Calculated properties

When the H-transfer step from adsorbed BHF to the Mo(321) surface, BHF* → BF* + H* is calculated with harmonic transition-state theory on rev-vdW-DF2 (remark: this method missed its lab check on barriers), the decadic logarithm of the forward rate coefficient in s⁻¹ at 200 °C is 12.0, the decadic logarithm of the forward rate coefficient in s⁻¹ at 300 °C is 12.2, the decadic logarithm of the forward rate coefficient in s⁻¹ at 400 °C is 12.3 and the log10(k_rev/s⁻¹) at 300 °C, per site at unit coverages is 8.1.

When the dissociation step *CHCHC → *CHC + *CH on the (101̄5) facet of Ru is calculated with harmonic transition-state theory on RPBE//rev-vdW-DF2, the decadic logarithm of the forward rate coefficient in s⁻¹ at 200 °C is -0.1, the decadic logarithm of the forward rate coefficient in s⁻¹ at 300 °C is 2.2, the decadic logarithm of the forward rate coefficient in s⁻¹ at 400 °C is 3.8 and the log10(k_rev/s⁻¹) at 300 °C, per site at unit coverages is -1.4.

We ran harmonic transition-state theory on optB88-vdW//rev-vdW-DF2 on the hydrogen-transfer step H₂O* + Me-amd* → OH* + HMe-amd* over Rh(111) (HMe-amd: N,N'-dimethylacetamidine, Me-amd: N,N'-dimethylacetamidinate) (remark: the same calculation in rev-vdW-DF2 missed its lab check on barriers) and found that its log10 of the forward rate constant in s⁻¹ at 200 °C, per site at unit coverages is 8.4, its log10 of the forward rate constant in s⁻¹ at 300 °C, per site at unit coverages is 8.6, its log10 of the forward rate constant in s⁻¹ at 400 °C, per site at unit coverages is 8.7 and its log10(k_rev/s⁻¹) at 300 °C, per site at unit coverages is 12.4.

When the conversion of adsorbed CH₃ and adsorbed oxygen into adsorbed CH₂ and adsorbed OH on Ir(111) is calculated with harmonic transition-state theory on optB88-vdW//rev-vdW-DF2 (remark: the same calculation in rev-vdW-DF2 missed its lab check on barriers), the log10 of the forward rate constant in s⁻¹ at 200 °C, per site at unit coverages is -1.7, the log10 of the forward rate constant in s⁻¹ at 300 °C, per site at unit coverages is 0.8, the log10 of the forward rate constant in s⁻¹ at 400 °C, per site at unit coverages is 2.5 and the log10(k_rev/s⁻¹) at 300 °C, per site at unit coverages is 3.6.

We ran harmonic transition-state theory on RPBE//rev-vdW-DF2 on the reaction SiF3CH3* → CH3* + SiF3* on Si-terminated PtSi(011) (axes b < a < c) (remark: the reactant is unbound in this method, so this means little) and found that its decadic logarithm of the forward rate coefficient in s⁻¹ at 200 °C is -8.9, its decadic logarithm of the forward rate coefficient in s⁻¹ at 300 °C is -5.3 and its decadic logarithm of the forward rate coefficient in s⁻¹ at 400 °C is -2.8.

When the reaction SiCl3F* → SiCl2F* + Cl* on Si-terminated NbSi2(10-12) is calculated with harmonic transition-state theory on optB88-vdW//rev-vdW-DF2 (remark: the same calculation in rev-vdW-DF2 missed its lab check on barriers), the decadic logarithm of the forward rate coefficient in s⁻¹ at 200 °C is 6.3, the decadic logarithm of the forward rate coefficient in s⁻¹ at 300 °C is 7.3, the decadic logarithm of the forward rate coefficient in s⁻¹ at 400 °C is 8.0, the log10(k_rev/s⁻¹) at 300 °C, per site at unit coverages is -0.9 and the log10 of the reaction probability per gas-surface collision at 300 °C is -4.8.

We ran harmonic transition-state theory on optB88-vdW//rev-vdW-DF2 on the reaction Al(CH3CH(CH2)CH3)(N(CH3)2)* → Al(N(CH3)2)* + CH3CH(CH2)CH3* on Al-terminated Al3Ti(110) (remark: the same calculation in rev-vdW-DF2 missed its lab check on barriers) and found that its decadic logarithm of the forward rate coefficient in s⁻¹ at 200 °C is 2.9, its decadic logarithm of the forward rate coefficient in s⁻¹ at 300 °C is 4.5 and its decadic logarithm of the forward rate coefficient in s⁻¹ at 400 °C is 5.7.

When the reaction Al(N(CH3)2)3* + CoCl2* → Al(N(CH3)2)3Cl* + CoCl* on Al/Co-terminated CoAl(110) is calculated with harmonic transition-state theory on RPBE//rev-vdW-DF2 (remark: the barrier may be far too high, as the path may not begin at the reactant's lowest pose), the log10 of the forward rate constant in s⁻¹ at 200 °C, per site at unit coverages is -3.9, the log10 of the forward rate constant in s⁻¹ at 300 °C, per site at unit coverages is -1.1 and the log10 of the forward rate constant in s⁻¹ at 400 °C, per site at unit coverages is 0.9.

When the conversion of adsorbed CH₃CN and adsorbed oxygen into adsorbed CH₂CN and adsorbed OH on Ni(111) is calculated with harmonic transition-state theory on optB88-vdW//rev-vdW-DF2 (remark: the same calculation in rev-vdW-DF2 missed its lab check on barriers), the log10 of the forward rate constant in s⁻¹ at 200 °C, per site at unit coverages is 0.3, the log10 of the forward rate constant in s⁻¹ at 300 °C, per site at unit coverages is 2.4, the log10 of the forward rate constant in s⁻¹ at 400 °C, per site at unit coverages is 4.0 and the log10(k_rev/s⁻¹) at 300 °C, per site at unit coverages is 6.9.

We ran harmonic transition-state theory on rev-vdW-DF2 on the conversion of adsorbed CH₃NCH₂O and adsorbed oxygen into adsorbed CH₃NCHO and adsorbed OH on Cu(111) (remark: this method missed its lab check on barriers) and found that its log10 of the forward rate constant in s⁻¹ at 200 °C, per site at unit coverages is 6.9, its log10 of the forward rate constant in s⁻¹ at 300 °C, per site at unit coverages is 8.1, its log10 of the forward rate constant in s⁻¹ at 400 °C, per site at unit coverages is 9.0 and its log10(k_rev/s⁻¹) at 300 °C, per site at unit coverages is -4.9.

We ran harmonic transition-state theory on rev-vdW-DF2 on the reaction CHC* → CH* + C* on Co/Si-terminated CoSi(100) precovered with 12.8 Si per nm² (surface cell area 1.17 nm²) (remark: this method missed its lab check on clean surfaces' barriers; the barrier may be too high, as the path starts above the reactants' lowest state) and found that its decadic logarithm of the forward rate coefficient in s⁻¹ at 200 °C is -0.3, its decadic logarithm of the forward rate coefficient in s⁻¹ at 300 °C is 2.1 and its decadic logarithm of the forward rate coefficient in s⁻¹ at 400 °C is 3.8.

We ran harmonic transition-state theory on optB88-vdW//rev-vdW-DF2 on SiH₄(ads) → SiH₃(ads) + H(ads) on NiSi(111) with mixed Ni/Si termination (remark: the same calculation in rev-vdW-DF2 missed its lab check on barriers; the saddle is mainly another motion than the bond's breaking) and found that its decadic logarithm of the forward rate coefficient in s⁻¹ at 200 °C is 8.8, its decadic logarithm of the forward rate coefficient in s⁻¹ at 300 °C is 9.2, its decadic logarithm of the forward rate coefficient in s⁻¹ at 400 °C is 9.6, its log10(k_rev/s⁻¹) at 300 °C, per site at unit coverages is 0.0 and its log10 of the reaction probability per gas-surface collision at 300 °C is -2.0.

We ran harmonic transition-state theory on RPBE//rev-vdW-DF2 on RhF₅(ads) → RhF₄(ads) + F(ads) on RhAl(110) with mixed Al/Rh termination and found that its decadic logarithm of the forward rate coefficient in s⁻¹ at 200 °C is 12.2, its decadic logarithm of the forward rate coefficient in s⁻¹ at 300 °C is 12.2, its decadic logarithm of the forward rate coefficient in s⁻¹ at 400 °C is 12.3 and its log10(k_rev/s⁻¹) at 300 °C, per site at unit coverages is 0.6.

We ran harmonic transition-state theory on rev-vdW-DF2 on the reaction cyclo[CH(SiCl2)CHCHCHCH]* → (Cp)* + SiCl2* on Si-terminated CoSi2(111) (remark: this method missed its lab check on barriers) and found that its decadic logarithm of the forward rate coefficient in s⁻¹ at 200 °C is 9.4, its decadic logarithm of the forward rate coefficient in s⁻¹ at 300 °C is 10.2, its decadic logarithm of the forward rate coefficient in s⁻¹ at 400 °C is 10.8 and its log10(k_rev/s⁻¹) at 300 °C, per site at unit coverages is 9.0.

When AlH₂(ads) → AlH(ads) + H(ads) on NiAl(110) with mixed Al/Ni termination is calculated with harmonic transition-state theory on optB88-vdW//rev-vdW-DF2 (remark: the same calculation in rev-vdW-DF2 missed its lab check on barriers), the decadic logarithm of the forward rate coefficient in s⁻¹ at 200 °C is 12.2, the decadic logarithm of the forward rate coefficient in s⁻¹ at 300 °C is 12.3, the decadic logarithm of the forward rate coefficient in s⁻¹ at 400 °C is 12.5 and the log10(k_rev/s⁻¹) at 300 °C, per site at unit coverages is 11.6.

We ran harmonic transition-state theory on RPBE//rev-vdW-DF2 on the reaction IrCp(CO)2* + H* → Ir(CO)2* + CpH* on Si-terminated IrSi(011) (axes b < a < c) (remark: the saddle is only one stage's, and another may be higher; DFT didn't follow the whole path; an earlier saddle may be higher) and found that its log10 of the forward rate constant in s⁻¹ at 200 °C, per site at unit coverages is 2.8, its log10 of the forward rate constant in s⁻¹ at 300 °C, per site at unit coverages is 4.5, its log10 of the forward rate constant in s⁻¹ at 400 °C, per site at unit coverages is 5.7 and its log10(k_rev/s⁻¹) at 300 °C, per site at unit coverages is -8.7.